model SiOCH: methylated a-SiO₂, 2.8 Si-CH₃ nm⁻², 1.4 OH nm⁻², reaction C3H9Si* + NH3 → C3H11NSi + H* at a full inhibitor layer of (dimethylamino)trimethylsilane (bound by SiMe3(NMe2) + H* → SiC3H9* + C2H7N; 0.7 per nm²), 1.45 nm² cell, gas at 10 Pa
functional: transition-state theory on optB88-vdW//r2SCAN+rVV10
remark: r2SCAN+rVV10 missed its lab check on layers' densities and losses; one patch of a glass that a learned potential made; the slab may have a lower form
log10 of the site-normalized net reaction rate in s⁻¹ at 150 °C, with competing channels neglected: -12.2
log10 of the site-normalized net reaction rate in s⁻¹ at 250 °C, with competing channels neglected: -9.8
log10 of the site-normalized net reaction rate in s⁻¹ at 350 °C, with competing channels neglected: -8.2
log10 of the site-normalized net reaction rate in s⁻¹ at 450 °C, with competing channels neglected: -7.0